r2SCAN+rVV10 with HSE06 band edges run on hexagonal Ti3Se4(11-20)/orthorhombic BaGeO3(001) Schottky contact (remark: this method failed a lab check: a barrier's change between two metals on one substrate) finished: electron barrier = 1.16 eV, hole barrier = 4.34 eV
r2SCAN with HSE06 band edges run on YZn/β-Ga2O3(001) Schottky contact (remark: this method failed its lab check) finished: electron barrier = -0.13 eV, hole barrier = 4.32 eV
r2SCAN+rVV10 with HSE06 band edges run on Sn(100) on CaF2(110) (fluorite structure) finished: electron barrier = 4.48 eV
r2SCAN with HSE06 band edges run on VB/β-Ga2O3(001) Schottky contact (remark: this method failed its lab check) finished: electron barrier = 0.11 eV, hole barrier = 4.08 eV
r2SCAN with HSE06 band edges run on ErSb/AlAs(001) Schottky contact (remark: this method failed a lab check: a barrier's change between two contacts on one III–V crystal; this method failed a lab check: a barrier's change between two nitrides or other such compounds on Si or Ge; 4f levels left out) finished: electron barrier = 0.48 eV, hole barrier = 1.51 eV
r2SCAN+rVV10 with HSE06 band edges run on orthorhombic SrSn(010)/cubic Na2S(111) Schottky contact (remark: this method failed a lab check: a barrier's change between two metals on one substrate) finished: electron barrier = 0.09 eV, hole barrier = 3.50 eV
r2SCAN with hybrid band edges run on amorphous Y0.8Hf0.2O1.16N0.29/GaN interface (remark: a learned potential made the glass; this method failed a lab check: barrier for electrons) finished: electron barrier = 1.428 eV
r2SCAN+rVV10 with HSE06 band edges run on cubic Fe(111)/fluorite CaF2(111) Schottky contact (remark: this method failed a lab check: a barrier's change between two metals on one substrate) finished: electron barrier = 2.96 eV, hole barrier = 6.53 eV
r2SCAN+rVV10 with HSE06 band edges run on cubic ScAl3(111)/hexagonal BN(0001) Schottky contact (remark: this method failed a lab check: a barrier's change between two metals on one substrate) finished: electron barrier = 2.82 eV, hole barrier = 2.70 eV
r2SCAN+rVV10 with HSE06 band edges run on monoclinic Sr2Ru3O10(100)/cubic AlAs(110) Schottky contact (remark: this method failed a lab check: a barrier's change between two metals on one substrate) finished: electron barrier = 0.98 eV, hole barrier = 1.00 eV
r2SCAN with HSE06 band edges run on VSb2/Ge(001) Schottky contact (remark: this method failed its lab check) finished: electron barrier = 0.73 eV, hole barrier = -0.07 eV
r2SCAN with hybrid band edges run on amorphous Ga2O3/GaAs interface (remark: a learned potential made the glass; this method failed its lab check) finished: electron barrier = 0.021 eV, hole barrier = 3.433 eV [observed: the interface of GaAs with Ga2O3: conduction band offset = 0.8 eV (Ga2O3's edge is the higher, MBE film, internal photoemission), valence band offset = 2.6 eV (GaAs's edge is the higher, MBE film, internal photoemission)]
r2SCAN with hybrid band edges run on amorphous Sm0.9Nb0.1O1.16N0.29 on GaN (remark: a learned potential made the glass; this method failed a lab check: barrier for electrons; 4f levels left out) finished: electron barrier = 1.345 eV
r2SCAN+rVV10 with HSE06 band edges run on orthorhombic V3B4(001)/tetragonal Si3Ge(112) [diamond structure (110)] Schottky contact (remark: this method failed a lab check: a barrier's change between two metals on one substrate) finished: electron barrier = 0.63 eV, hole barrier = 0.19 eV
r2SCAN with HSE06 band edges run on V5Si3/Si(110) Schottky contact, with Se segregation (remark: this method failed its lab check) finished: electron barrier = 0.38 eV, hole barrier = 0.74 eV
r2SCAN+rVV10 with HSE06 band edges run on Mo(110)/KBr(110) (rock salt type) interface finished: electron barrier = 1.46 eV